Simulation summary

Q: What does rev-vdW-DF2 give for a sheet of InGaSe2 (Imm2) (1 layer)?
A: The ionization energy is 5.99 eV.

Q: What does DFT (LDA) give for the (11-20) surface of SrMgSe2 (R-3m) (10.3 Å film)?
A: The ionization energy is 4.46 eV.

Task: estimate the DFT-PBEsol result for the (001) surface of CsGaBr4 (Pnma) (10.0 Å film).
Answer: ionization energy 7.01 eV

Task: estimate the HSE12s result for the (010) surface of Cu2ZnGeS2Se2 (Pmn21) (13.2 Å film).
Answer: ionization energy 5.81 eV

Q: What does r²SCAN+D3(BJ) give for a sheet of Ta2W2S7Se (Cm) (1 layer) (remark: doubtful)?
A: The ionization energy is 5.89 eV.

Q: What does DFT-PBEsol give for the (010) InGa3P2As2 surface (Cm) (8.0 Å film)?
A: The ionization energy is 5.14 eV.

Task: estimate the HLE16 result for the (101) scheelite strontium tungstate surface (I41/a) (9.8 Å film).
Answer: ionization energy 7.41 eV

Task: estimate the WC result for the (11-20) In5NP3As surface (R3m) (6.1 Å film).
Answer: ionization energy 4.89 eV

Q: What does HSEsol give for a sheet of CaFAt (P4/nmm) (2 layers)?
A: The ionization energy is 6.34 eV.

Task: estimate the DFT-PBEsol result for a (100)-oriented surface of Ag3AsS4 (silver thioarsenate) (I-42m) (14.1 Å film).
Answer: ionization energy 5.86 eV

Task: estimate the hybrid DFT (HSE06) result for the (11-20) HgZn2S3 surface (P3m1) (7.8 Å film).
Answer: ionization energy 6.54 eV

Task: estimate the hybrid DFT (HSE06) result for the (010) Cd3ZnS3Te surface (Cm) (6.2 Å film).
Answer: ionization energy 6.37 eV

Q: What does HSE12s give for the (101) scheelite lanthanum niobate surface (14.6 Å film)?
A: The ionization energy is 6.53 eV.

Q: What does SCAN+rVV10 give for a (100) film of AgBS2 (about 13 Å thick (on the ordered crystal's own axes), with Te for the outermost S)?
A: The ionization energy is 5.31 eV.

Task: estimate the TPSS result for a sheet of SnTeS4 (Pmn21) (2 layers).
Answer: ionization energy 5.95 eV

Task: estimate the DFT (r2SCAN) result for a (100)-oriented surface of RbCaCl3 (rubidium calcium chloride) (I4/mcm) (14.7 Å film).
Answer: ionization energy 7.37 eV